First-principles data

| formula | case | functional | remark | log10 of the uptake rate on Mo(110) over that on SiO2 (150 °C) | log10 of the uptake rate on Mo(110) over that on SiO2 (250 °C) | log10 of the uptake rate on Mo(110) over that on SiO2 (350 °C) |
|---|---|---|---|---|---|---|
| bare Mo(110) surface relative to amorphous SiO2 with 4.1 OH nm⁻² | initial uptake of Mo(CO)6 after the inhibitor aniline (100 Pa; a layer with a one-molecule gap in each cell wherever it stays), precursor at 10 Pa | transition-state theory on optB88-vdW//r²SCAN+rVV10 (no better than guessing on published processes) | r2SCAN+rVV10 missed its lab check on sticking probabilities; first steps on ideal surfaces, not a film's selectivity; one patch of a glass that a learned potential made; the slab has a lower form; this approach missed its lab check on selectivity; uptake on Mo(110) may be too high | 7.1 | 6.6 | 6.2 |